| compound | case | functional | remark | result |
|---|---|---|---|---|
| atomic sulfur incorporated interstitially just below the Si-terminated (10-12) facet of NbSi₂ | 1.0 sulfur atoms per nm², in the most stable of the sites lying 2.15 to 4.3 Å under the surface | BEEF-vdW on rescaled rev-vdW-DF2 geometries | the same calculation in rev-vdW-DF2 missed its lab check on pure metals; metastable, as a structure with a displaced host atom lies over 1 eV lower | energy change on absorbing S from H₂S(g) and releasing H₂(g) (negative if energetically favourable) 4.02 eV; energy relative to the S adatom 6.04 eV |
| atomic carbon incorporated interstitially just below the Al-terminated (110) facet of Al₃Ta | 1.4 carbon atoms per nm², in the most stable of the sites lying 2.15 to 5 Å under the surface | r2SCAN+rVV10 on rescaled rev-vdW-DF2 geometries | the same calculation in rev-vdW-DF2 missed its lab check on pure metals | C incorporation energy referenced to gaseous CH₄ minus 2 H₂ (negative means exothermic) 2.59 eV; energy relative to the C adatom -0.35 eV |
| subsurface sulfur occupying an interstitial position in Ru(10-11) | 1.5 sulfur atoms per nm², in the most stable of the sites lying 2.15 to 4.3 Å under the surface | BEEF-vdW on rescaled rev-vdW-DF2 geometries | the same calculation in rev-vdW-DF2 missed its lab check on pure metals; a host atom moved far off its site | energy change on absorbing S from H₂S(g) and releasing H₂(g) (negative if energetically favourable) 2.58 eV; energy relative to the S adatom 5.41 eV |
| subsurface interstitial H under the Si-terminated hexagonal MoSi₂(10-11) surface | 1.4 H/nm², most stable site at depth ≤ 2.15 Å | rev-vdW-DF2 | this method missed its lab check on pure metals | absorption energy per H atom with respect to H₂ gas (negative when exothermic) 0.67 eV; energy relative to the H adatom 1.11 eV |